Calculated properties

optB88-vdW run on tetragonal Ti4NbGa3 [I4/mmm, no. 139], (100) face, thickness t = 10.9 Å (remark: doubtful: it includes the strain energy of another functional's geometry) finished: γ_surf = 1.9 J/m²
TASK run on rhombohedral ordered In0.4Al0.6P0.8Sb0.2 [R3m, no. 160], (11-20) face, thickness t = 6.1 Å finished: E_vac − E_CBM = 4.4 eV
BEEF-vdW run on layered LiMoO2 [R-3m, no. 166] finished: density of electronic states g(E) within roughly 0.2 eV on either side of the Fermi level = 0.250 states/eV per atom, mean carrier speed at the Fermi energy = 6.377 10⁵ m/s
PBEsol run on LaNi2Zn5, (010)-oriented film, slab thickness of about 7 Å, indexed in the ordered cell, Zn atoms nearest the surface replaced with Cd (remark: doubtful) finished: density of electronic states g(E) within roughly 0.2 eV on either side of the Fermi level = 0.594 states/eV per atom